Calculated properties

Compound; Symmetry; System; Theory; Result
monoclinic Si11Sn; #8; uniaxial [001] strain of -2.25%, laterally clamped; DFT-LDA; hole eff. mass (directional harmonic avg.) 0.212 mₑ
orthorhombic Au7Pd; #65; uniaxial [100] strain of -3%, laterally clamped; DFT (PBEsol); "average nearest-neighbor distance ⟨dNN⟩ 2.786 Å; minimum distance from Au to its nearest neighbors 2.769 Å; longest Au bond length in the first coordination shell 2.900 Å"